Simulation summary

According to r²SCAN+SOC, the (100) surface of ZrIrP (Pnma) (9.7 Å film) has a density of states within about 0.2 eV of the Fermi level of 0.351 states/eV per atom. At the r2SCAN level, the (110) AuCu2Zn surface (Pmmm, #47) (4.4 Å film) shows a mean distance to the nearest neighbour of 2.598 Å, a distance between the film's outermost nuclei of 2.415 Å and a shortest distance between two atoms of 2.566 Å. At the TASK level, PdAsO4 (I4_1md, #109) shows a calculated band gap of 0.00 eV. According to r2SCAN, the (110) surface of Ta2Ni5 (Ibam) (11.0 Å film) has a density of states within about 0.2 eV of the Fermi level of 0.666 states/eV per atom. At the PBEsol level, Pt14BiSi20 (P1, #1) (close pair) shows a density of states within about 0.4 eV of the Fermi level of 0.276 states/eV per atom. According to N12, BaCuSn (C2/m, #12) (remark: doubtful: it includes the strain energy of another functional's geometry) has a formation energy of -0.33 eV/atom. According to LDA, a sheet of CuCN2 (Cmcm) (2 layers) (remark: doubtful) has a density of states within about 0.4 eV of the Fermi level of 0.238 states/eV per atom. According to r2SCAN, the (100) IrPtNi2Al4 surface (I4mm, #107) (8.1 Å film) has a work function of 4.96 eV. According to r2SCAN, the (100) surface of Rh5Pt2 (I4/mmm) (5.4 Å film) (remark: doubtful: the cells may differ in a second way, such as a distortion that only some of them made, so their differences needn't come from the stated change) has a work function of 5.12 eV. At the PBEsol level, vanadium-site Zn in A15 V3Co (1 in 24) shows a substitution energy of 0.77 eV. According to vdW-DF, a slab model of the (100) surface of Ir4Al (about 9 Å thick ({310} on the underlying cubic axes), with Co for the outermost Ir) has a density of states within about 0.2 eV of the Fermi level of 1.106 states/eV per atom, a spin polarisation near the Fermi level of -26.19 % and a largest spin moment on one atom of 1.686 μB. At the PBEsol level, Al-site Ge (next to 2 Al, 6 Co and 4 Ni) in CoNiAl (I4_1md, #109) (25% Ge) (remark: doubtful: two programs disagree under PBEsol) shows a net spin moment of the cell of 3.681 μB. According to HSE06, the (110) WRu2Zn surface (Fm-3m, #225) (6.4 Å film) (remark: doubtful) has a density of states within about 0.2 eV of the Fermi level of 0.704 states/eV per atom. In the lab, PtI3 (phase not stated) shows a formation enthalpy of -36.4 kJ/mol, or -0.09432 eV/atom (298 K). At the HSE06 level, PtI3 (P321) (remark: doubtful: it includes the strain energy of another functional's geometry) shows a formation energy of -0.10 eV/atom. According to PBEsol, S substituting for Se in a sheet of Mg2SeI2 (1 in 7) has an ionization energy of 6.09 eV. According to HSE06, the (110) MgLaSi2 surface (I4_1/amd, #141) (7.6 Å film) has a work function of 3.63 eV. At the r2SCAN level, YNi2CuGa4 (R-3m, #166) shows a volume of 15.3 Å³/atom. At the r2SCAN level, Nb9Te17Se (Cm, #8) shows a density of states within about 0.4 eV of the Fermi level of 0.434 states/eV per atom. At the r2SCAN level, Y3CuAl3Si2 (P-62m) shows a density of states within about 0.2 eV of the Fermi level of 0.413 states/eV per atom. According to PBEsol, ordered Sc2SiTe0.25Se0.75 (R-3m, #166) has an elastic constant C44 of 65.90 GPa, a highest zone-centre vibration of the computed cell of 361.3 cm⁻¹, an energy of mixing from Sc2SiTe and Sc2SiSe in the R-3m structure of 13.49 meV/atom, a Poisson's ratio (Hill average) of 0.276, a longitudinal speed of sound in a polycrystal of 5.655 km/s and a transverse speed of sound in a polycrystal of 3.145 km/s. At the PBEsol level, the (11-20) surface of LaTlSeTe (R3m) (4.5 Å film) shows an ionization energy of 4.83 eV. At the MACE-MPA-0 (machine-learned potential) level, ordered Ba0.5Sr0.5RuO3 (Imm2, #44) shows a formation energy of -1.88 eV/atom. According to PBEsol+D3, ordered Mg0.1Zn0.4Cd0.1Hg0.4Se0.4Te0.6 (P1, #1) (remark: doubtful: it includes the strain energy of another functional's geometry) has an energy of mixing from Zn2CdHg2Se2Te3 and MgZn2Hg2Se2Te3 in the P1 structure of -2.851 meV/atom. According to PBEsol, a neutral In vacancy (site 3 of 3) in In5GaSb6 (P2) (24-atom cell, from the pure elements) has a formation energy of 2.26 eV. According to r2SCAN, the (110) ScAgZn2 surface (Fm-3m, #225) (13.5 Å film) has a work function of 3.97 eV. At the r2SCAN level, the (10-10) surface of Co5Ni (P-62m) (7.4 Å film) shows a work function of 4.40 eV. At the HSE06 level, a neutral O monovacancy (site 2 of 2) in Mg2AlBiO6 (R3, #146) (40-atom cell) shows a calculated gap between filled and empty levels of 2.110 eV. According to PBEsol, the (010) surface of MnIr2Ni6 (P-1) (8.5 Å film) (remark: not the ground state; doubtful: the cell isn't fully relaxed) has a density of states within about 0.2 eV of the Fermi level of 1.651 states/eV per atom, a spin polarisation near the Fermi level of 19.18 % and a largest spin moment on one atom of 2.707 μB. At the BEEF-vdW level, Ta4CuTe4Se4 (I-4m2, #119) shows a density of states within about 0.4 eV of the Fermi level of 0.673 states/eV per atom. At the r²SCAN+SOC level, P substituting for Te (8-fold site) in Ni6GeTe2 (I4mm) (1 in 8) shows a density of states within about 0.4 eV of the Fermi level of 0.590 states/eV per atom. According to r2SCAN, InGa2Al2N5 (I4mm) has a volume of 9.8 Å³/atom. According to r2SCAN, Al-site Sb in delafossite AgAlO2 (R-3m, #166) (1 in 16) has a substitution energy of 7.38 eV.